Computed values

Compound; Symmetry; Method; Mean distance from Co to its 10 nearest neighbours [Å]
CoRhAs2; Pmn21; r2SCAN; 2.632